When La4PdAu in P4/mcc is calculated with r2SCAN meta-GGA, the Fermi-level density of states is 0.65 per eV per atom.

We ran r2SCAN meta-GGA on Ca$_{3}$Ni$_{6}$Pd$_{2}$Pt in R-3m, no. 166 and found that its Fermi-level density of states is 0.57 per eV per atom.

We ran r2SCAN meta-GGA on Pd$_{9}$SnSb$_{2}$ in P4/mmm, no. 123 and found that its Fermi-level density of states is 0.55 per eV per atom.

We ran r2SCAN meta-GGA on LuFe$_{4}$B in P6/mmm, no. 191 and found that its Fermi-level density of states is 0.36 per eV per atom.

When FeCo$_{2}$Ga$_{4}$ in I4/mmm, no. 139 is calculated with r2SCAN meta-GGA, the Fermi-level density of states is 0.30 per eV per atom.

When Pd$_{7}$ZnBi$_{2}$As$_{2}$ in C2/m, no. 12 is calculated with r2SCAN meta-GGA, the Fermi-level density of states is 0.41 per eV per atom.

We ran r2SCAN meta-GGA on LiTl in Pm-3m and found that its Fermi-level density of states is 0.33 per eV per atom.

When Ta$_{4}$NbW$_{5}$ in P4/mmm, no. 123 is calculated with r2SCAN meta-GGA, the Fermi-level density of states is 0.74 per eV per atom.

We ran r2SCAN meta-GGA on Sc$_{4}$Ni$_{3}$Cu in P4/mmm, no. 123 and found that its Fermi-level density of states is 0.61 per eV per atom.

When La4AuGa3 in Pmm2 is calculated with r2SCAN meta-GGA, the Fermi-level density of states is 0.81 per eV per atom.

When Sm$_{6}$Co$_{2}$In in Immm, no. 71 is calculated with r2SCAN meta-GGA, the Fermi-level density of states is 0.70 per eV per atom.

We ran r2SCAN meta-GGA on GdMo2Al4 in I4/mmm and found that its Fermi-level density of states is 0.49 per eV per atom.

When La$_{3}$ZrPd$_{12}$ in P4/mmm, no. 123 is calculated with r2SCAN meta-GGA, the Fermi-level density of states is 0.21 per eV per atom.

We ran r2SCAN meta-GGA on Ga in C2/m, no. 12 and found that its Fermi-level density of states is 0.33 per eV per atom.

We ran r2SCAN meta-GGA on Ca$_{2}$PtCu$_{4}$Ge$_{3}$ in P-4m2, no. 115 and found that its Fermi-level density of states is 0.36 per eV per atom.

We ran r2SCAN meta-GGA on WPt$_{5}$Cu$_{2}$ in I4/mmm, no. 139 and found that its Fermi-level density of states is 0.93 per eV per atom.